Simulation summary

SevenNet-l3i5 (machine-learned potential) gives tetragonal Ag1 O1 S1 Sc1 (I-4m2) a volume per atom of 16 Å3/atom.